According to HSE06 on r2SCAN geometries, gallium on the silicon site at the undissociated 60° dislocation in silicon [Fd-3m, cubic] (Burgers vector 1/2⟨110⟩, line along ⟨110⟩, glide plane (111), core structure: glide set, with a 5/7 ring and its core atoms paired along the line, one defect per 15.4 Å of line) (remark: the same calculation in r2SCAN missed its lab check) has a binding energy to the dislocation (positive if they attract, charge -1) of 0.66 eV.
At the HSE06 on r2SCAN geometries level, F_i at the 30° C-core Shockley partial in the basal plane of silicon carbide [P63mc, hexagonal] (4H polytype, Burgers vector 1/3⟨1-100⟩, line along ⟨11-20⟩, glide plane (0001), core structure: glide set, with its core atoms paired along the line, one defect per 12.3 Å of line) (remark: the same calculation in r2SCAN missed its lab check in Si) shows a binding energy to the dislocation (positive if they attract, Fermi level 0.46 eV above the valence band) of 3.33 eV and a binding energy to the dislocation (positive if they attract, Fermi level 2.39 eV above the valence band) of 3.58 eV.
At the dielectric-dependent r2SCAN hybrid on r2SCAN geometries level, Cd_Ga at the As core of the 90° Shockley partial dislocation in gallium(III) arsenide [F-43m, cubic] (Burgers vector 1/6⟨112⟩, line along ⟨110⟩, glide plane (111), core structure: glide set, with the double-period reconstruction, one defect per 16.0 Å of line) (remark: the same calculation in r2SCAN missed its lab check in Si; includes the potential of a charged line, which depends on the cell) shows a binding energy to the dislocation (positive if they attract, charge -1) of 0.75 eV.
According to DFT (r2SCAN), P-site S at the P core of the 90° Lomer dislocation in gallium(III) phosphide [F-43m, cubic] (Burgers vector 1/2⟨110⟩, line along ⟨110⟩, glide plane (001), core structure: 5/7 ring, one defect per 15.4 Å of line) (remark: this method missed its lab check in Si; may be much too strong, as the cell's other dislocations add to the shear; includes the potential of a charged line, which depends on the cell; the crystal between the cell's cores is strongly sheared) has a binding energy to the dislocation (positive if they attract, charge +1) of 0.10 eV.
According to DFT (r2SCAN), In-site Cu at the In core of the 90° Lomer dislocation in indium(III) phosphide [F-43m, cubic] (Burgers vector 1/2⟨110⟩, line along ⟨110⟩, glide plane (001), core structure: 5/7 ring, one defect per 16.7 Å of line) (remark: this method missed its lab check in Si; may be much too strong, as the cell's other dislocations add to the shear; includes the potential of a charged line, which depends on the cell; the crystal between the cell's cores is strongly sheared) has a binding energy to the dislocation (positive if they attract, Fermi level 0.37 eV above the valence band) of 1.17 eV and a binding energy to the dislocation (positive if they attract, Fermi level 0.61 eV above the valence band) of 0.61 eV.
At the r2SCAN on PBEsol geometries level, B_i at the pure screw dislocation, b = (1/2)⟨111⟩, in niobium metal [Im-3m, cubic] (Burgers vector 1/2⟨111⟩, line along ⟨111⟩, one defect per 8.5 Å of line) (remark: this method missed its lab check in other metals) shows a binding energy to the dislocation (positive if they attract) of 0.49 eV.
At the r2SCAN on PBEsol geometries level, Ti_Ta at a ⟨100⟩-type edge dislocation in tantalum metal [Im-3m, cubic] (Burgers vector ⟨100⟩, line along ⟨011⟩, glide plane (011), one defect per 9.3 Å of line) (remark: this method missed its lab check) shows a binding energy to the dislocation (positive if they attract) of 0.60 eV.
At the HSE06 on r2SCAN geometries level, Mn on Al's site at the As core of the 90° Shockley partial in AlAs [F-43m] (Burgers vector 1/6⟨112⟩, line along ⟨110⟩, glide plane (111), core structure: glide set, with the double-period reconstruction, one defect per 16.1 Å of line) (remark: the same calculation in r2SCAN missed its lab check in Si; includes the potential of a charged line, which depends on the cell) shows a binding energy to the dislocation (positive if they attract, charge -1) of 0.83 eV.